{"compound": "dissociation of adsorbed CH3 into adsorbed CH2 and H on Ru(10-11)", "method": "optB88-vdW//rev-vdW-DF2", "remark": "not checked against measurements", "Δ_rE for separately adsorbed species [eV]": -0.21}
{"compound": "bare Mo(110)", "system": "reaction Mo(NtBu)2(NMe2)2 → Mo(NtBu)2(NMe2)* + NMe2* (Mo(NtBu)2(NMe2)2 = bis(tert-butylimido)bis(dimethylamido)molybdenum) at a full inhibitor layer of pyridine (bound by pyridine → C5H4N* + ½ H2; 4.6 per nm²), less one molecule per cell,, 1.54 nm² cell", "method": "optB88-vdW//r²SCAN+rVV10", "remark": "not checked against measurements", "adsorbed-product state energy with respect to the isolated reactants [eV]": -0.24}
{"compound": "amorphous SiO2 surface with an OH density of 4.1 nm⁻²", "system": "reaction MoF6 → MoF5* + F* at a full inhibitor layer of bis(dimethylamino)dimethylsilane (bound by SiMe2(NMe2)2 + H* → SiC4H12N* + C2H7N; 2.1 per nm²), slab cell with a surface area of 1.45 nm²", "method": "optB88-vdW//r²SCAN+rVV10", "remark": "not checked against measurements; a product has no bond to the surface, and might desorb; one patch of a glass that a learned potential made; the slab has a lower form", "adsorbed-product state energy with respect to the isolated reactants [eV]": -0.88}